DFT results

Crystal & Symmetry & System & Functional & Remark & Minimum Sc–O interatomic distance in charge state +3 [Å] & Sc off-site displacement, q = +3 [Å] \\
\hline
monoclinic HfO2 & P21/c & Sc on Hf's site & DD-RSH-CAM & this charge state isn't settled & 2.00 & 0.57 \\